Crystal, Space group, Case, Functional, Remark, Result, expt.
Mg2Ge2SbPAs2, P1, on the lattice of Mg2Sn2SbPAs2, DFT-r2SCAN, -, theoretical direct band gap 0.482 eV, -
CoCuO4, Cmmm, on the lattice of IrCuO4, revTPSS, -, average DOS within approximately ±0.2 eV of the Fermi level 0.647 states/eV per atom; spin polarization near EF -36.61 %; largest local magnetic moment (spin contribution) 1.006 μB, -
Fe5Pt4Ni, P4/mmm, -, PET-OMat-S (machine-learned potential), -, Hill shear modulus 119.4 GPa; E_Hill 300.9 GPa; elastic modulus C11 419.5 GPa; elastic modulus C12 66.69 GPa; elastic modulus C13 153.9 GPa; elastic modulus C33 298.2 GPa, -
Ac2O3, P-3m1, -, DFT-PBEsol, -, theoretical electronic band gap 3.53 eV, -
Cd5BeSe4Te2, P3m1, -, PET-OMat-S+D3(BJ) (machine-learned potential), -, elastic modulus C44 11.23 GPa; polycrystalline Poisson's ratio ν (Hill average) 0.395; longitudinal wave velocity of the polycrystalline aggregate 3.332 km/s; transverse sound velocity vt of the polycrystalline aggregate 1.386 km/s; Debye temperature derived from elastic moduli 152.7 K, -
NbWGe2Si2, C2/m, -, DFT (LDA), doubtful: it includes the strain energy of another functional's geometry, enthalpy of formation -0.34 eV/atom, -
MnFePd2Ni4, P4/mmm, -0.5% biaxial strain in the (001) plane, DFT-PBEsol, -, net spin moment 1.23 μ_B/atom, -
C14H4S12, P21, -2.4% uniaxial strain along [100], HSE06+D3, "doubtful: the k-points may have missed a band edge, or a crossing of bands", theoretical electronic band gap 2.18 eV, -
Co4Pd4Ni, I4/mmm, -, DFT-PBEsol, -, volume per atom 12.5 Å^3/atom, -
PNbO4, C2/c, -, TASK, -, theoretical electronic band gap 2.78 eV, -
InAlNSb, Pmc21, -, DFT-HSE06, -, theoretical electronic band gap 0.00 eV, -
HfNi6Ge6, P6/mmm, -0.75% biaxial strain in the (0001) plane, PBEsol+DMFT, -, largest persistent d-electron local moment in the paramagnet 0.060 μB; max. d-shell μ_inst 0.984 μB; quasiparticle mass enhancement 1.199, -
ScBiO3, Cc, -, DFT-r2SCAN, -, theoretical electronic band gap 3.11 eV, -
ordered MoSe1.5Te0.5, P-6m2, -, DFT (LDA), -, hole effective mass mh* harmonically averaged over directions 0.760 m_e, -
HfRh2P2, P-3m1, -, DFT-PBEsol, -, average DOS within approximately ±0.2 eV of the Fermi level 0.475 states/eV per atom, -
YRu3AlBi, P-6m2, -, DFT-PBEsol, -, net spin moment 0.07 μ_B/atom, -
Sc3As2Se, P63/mmc, -3% uniaxial strain along [0001], vdW-DF-cx, -, average DOS within approximately ±0.4 eV of the Fermi level 0.309 states/eV per atom, -
MnFeCo6, I4/mmm, -, DFT-PBEsol, doubtful, average DOS within approximately ±0.4 eV of the Fermi level 1.279 states/eV per atom; spin polarization near EF -30.64 %; largest local magnetic moment (spin contribution) 2.492 μB; energy difference ΔE with respect to the Cmmm ordered configuration -25.54 meV/atom, -
Hg5S2SeTe2, C2/m, -, MACE-MPA-0 (machine-learned potential), -, volume per atom 26.0 Å^3/atom, -
Mg3HgZn4Te8, P3m1, -, MGGAC, -, theoretical direct band gap 1.884 eV, -
SrBi2S4, Cmcm, -, HSE06+D3(BJ), -, theoretical electronic band gap 1.58 eV, -
ZrV2O6, Cm, spins up-up-down, DFT-HSE06, -, net spin moment 0.07 μ_B/atom, -
LiSc2Ni, P4/mmm, on the lattice of MgSc2Ni, DFT-r2SCAN, -, average DOS within approximately ±0.2 eV of the Fermi level 0.791 states/eV per atom; mean Fermi velocity ⟨vF⟩ 3.163 10⁵ m/s, -
Ir8Ni3, C2/m, -0.75% uniaxial strain along [001], PET-OMat-S (machine-learned potential), -, strain-induced change in total energy 0.703 meV/atom; σ_uniaxial (tensile > 0) -2.228 GPa, -
HfTiFe3Sb2, R3m, -, DFT-HSE06, -, crystallographic density Dx 10.04 g/cm^3; average nearest-neighbor distance 2.559 Å; a 4.200 Å; unit-cell edge length c 20.71 Å; mean distance between the Sb site and its first-shell neighbors 2.705 Å, -
Ti2TaV3C4, P-3m1, -, MACE-MPA-0 (machine-learned potential), -, volume per atom 11.8 Å^3/atom, -
PtN2, Pa-3, +1.5% uniaxial strain along [001], DFT-r2SCAN, doubtful, average electron effective mass 0.55 m_e, -
HgS, R3m, -, DFT-HSE06, -, theoretical direct band gap 0.440 eV, HgS (P3121): band gap = 2.1 eV (red form)
Sc5Ga4, C2/m, -, DFT-r2SCAN, -, Debye temperature derived from elastic moduli 267.9 K, -
FeCo2Ga4, I4/mmm, -, OFR2, -, average DOS within approximately ±0.2 eV of the Fermi level 0.549 states/eV per atom; largest local magnetic moment (spin contribution) 0.000 μB, -
Sc2RePt3Si4, P-4m2, -, PBEsol+SOC, -, average DOS within approximately ±0.2 eV of the Fermi level 0.445 states/eV per atom, -
CoW3, Fm-3m, -, AM05, -, net spin moment 0.35 μ_B/atom, -